Computed values

[r2SCAN+rVV10] Sc6CoAg2 (No. 38): density of states N(E) averaged over approximately EF ± 0.4 eV = 1.321 states/eV per atom
[SOGGA11] IrAl3 (No. 63): density of states N(E) averaged over approximately EF ± 0.4 eV = 0.213 states/eV per atom
[r2SCAN-L] D022 VPt3 (No. 139): density of states N(E) averaged over approximately EF ± 0.4 eV = 0.906 states/eV per atom, spin polarization P close to the Fermi level = 33.05 %, largest single-site spin moment (m_max) = 1.024 μB; vs experiment: VPt3 (phase not stated): ordered moment 1 μB (for V, 1.7 K, atomically ordered)
[r²SCAN] Sr3AlO (No. 221): density of states N(E) averaged over approximately EF ± 0.4 eV = 0.659 states/eV per atom, polycrystalline shear modulus in the Voigt-Reuss-Hill approximation = 22.40 GPa, Hill Young's modulus EH = 57.30 GPa, second-order elastic constant C11 = 58.40 GPa, second-order elastic constant C12 = 35.70 GPa, second-order elastic constant C44 = 35.21 GPa